formula; space group; case; functional; result; measured
Mg(NO3)2; Pa-3; -; r2SCAN+rVV10; net magnetic moment μ 0.00 μ_B/atom; -
Cu2B2SeS3; C2; -; hybrid DFT (HSE06); calculated smallest direct gap 2.54 eV; -
Ta3Nb3Sn2; R-3; -; DFT-PBE; modulus of elasticity in tension 57 GPa; -
RbMnP; P4/nmm; transition: Néel; r2SCAN linear response, mean field; mean-field Néel temperature T_N from linear-response theory 1179 K; -
MnScCl6; C2; -; r2SCAN+U; calculated smallest direct gap 0.80 eV; -
BeInAlTe4; I-4; -; r2SCAN+rVV10; net magnetic moment μ 0.00 μ_B/atom; -
Sr3AlSb3; Pnma; -; hybrid DFT (HSE06); calculated band gap 0.77 eV; Sr3AlSb3 (Cmce): band gap = 0.7 eV
MnUO4; Cmmm; -; PBE+U; net magnetic moment μ 0.83 μ_B/atom; -
Lu2Se3; Pbcn; -; r2SCAN+rVV10; net magnetic moment μ 0.00 μ_B/atom; -
CaMg4O5; C2/m; -; DFT (r2SCAN); net magnetic moment μ 0.00 μ_B/atom; -
spinel LiInCr4O8; -; -; r2SCAN+U; V_avg for complete Li removal 4.68 V; -
Li2TiS3; C2/m; -; r2SCAN+rVV10; ΔEf -1.57 eV atom⁻¹; -